DD-r2SCAN gives an Al–F defect pair (Al_Si–F_i) in alpha-quartz silica (P3_221, no. 154) (lowest-energy configuration for each charge state) (remark: the pair may not be bound; not checked against measurements) a P_min (q = -2, E_F at VBM), lowest principal value of the elastic dipole tensor P_ij (P > 0 for expansion) of 5.5 eV, a middle principal elastic dipole moment at charge -2, Fermi level at VBM (sign convention: positive expands the crystal) of 7.7 eV and a maximum eigenvalue of the elastic dipole tensor P_ij for q = -2 and E_F = E_VBM (positive = expansive) of 12.7 eV.